First-principles data

Formula; System; Functional; Remark; ΔG_ads (harmonic approximation, 200 °C, 10 Pa) [eV]; ΔG_ads (harmonic approximation, 300 °C, 10 Pa) [eV]; ΔG_ads (harmonic approximation, 400 °C, 10 Pa) [eV]
HF/CoAl(110) with mixed Al/Co termination; -; rev-vdW-DF2; this method missed its lab check on binding energies; 0.68; 0.86; 1.05
single-atom Zn adsorbate on the Mo(110) facet; -; rev-vdW-DF2; this method missed its lab check on binding energies; -0.53; -0.34; -0.14
Rh(acac)(CO)2 adsorbed on Al/Rh-terminated RhAl(110); acac: acetylacetonate; rev-vdW-DF2; this method missed its lab check on binding energies; -1.22; -0.89; -0.57
HI(ads) on PtSi(011) (b < a < c setting) with outermost Si layer; -; optB88-vdW//rev-vdW-DF2; "the same calculation in rev-vdW-DF2 missed its lab check on binding energies; some starts fell apart, so it may be short-lived"; 0.69; 0.89; 1.09
adsorbed SiCl4 on Si-terminated NbSi2(10-12); -; rev-vdW-DF2; this method missed its lab check on binding energies; 0.77; 1.00; 1.22
RuCp2 adsorbed on Ru(10-15); -; rev-vdW-DF2; "this method missed its lab check on binding energies; some starts fell apart, so it may be short-lived"; -2.32; -2.06; -1.81
BH2OCH(CH2N(CH3)2)(CH3) adsorbed on Ni(111); -; r2SCAN+rVV10//rev-vdW-DF2; the same calculation in rev-vdW-DF2 missed its lab check on binding energies; -0.81; -0.53; -0.25
SiCl3CH3/NiSi(111) with mixed Ni/Si termination; -; rev-vdW-DF2; this method missed its lab check on binding energies; 0.76; 1.00; 1.23
adsorbed WF6 on Si-terminated tetragonal WSi2(112); -; optB88-vdW//rev-vdW-DF2; the same calculation in rev-vdW-DF2 missed its lab check on binding energies; 0.01; 0.23; 0.45
Al(CH3)2Cl adsorbed on Rh(111); -; optB88-vdW//rev-vdW-DF2; "the same calculation in rev-vdW-DF2 missed its lab check on binding energies; some starts fell apart, so it may be short-lived"; -0.53; -0.26; 0.02
PF3/Co(0001); -; r2SCAN+rVV10//rev-vdW-DF2; the same calculation in rev-vdW-DF2 missed its lab check on binding energies; -0.51; -0.26; -0.01
ring-closed CH2CH2CH2CHCH adsorbed on the silicon-terminated (110) face of Mo3Si; -; optB88-vdW//rev-vdW-DF2; the same calculation in rev-vdW-DF2 missed its lab check on binding energies; 0.51; 0.79; 1.07
ScI3 on the Sc/Si-terminated ScSi(010) surface (c < a < b setting); -; RPBE//rev-vdW-DF2; the same calculation in rev-vdW-DF2 missed its lab check on binding energies; -1.48; -1.20; -0.92
PF3 on Si-terminated MnP-type RhSi(011), axes b < a < c; -; RPBE//rev-vdW-DF2; the same calculation in rev-vdW-DF2 missed its lab check on binding energies; 0.68; 0.93; 1.17
IrAl(110) slab, Al/Ir-terminated, with adsorbed atomic Cl; -; rev-vdW-DF2; this method missed its lab check on binding energies; -2.33; -2.14; -1.94
BH3/Ir(211); -; rev-vdW-DF2; "this method missed its lab check on binding energies; some starts fell apart, so it may be short-lived"; -1.33; -1.09; -0.85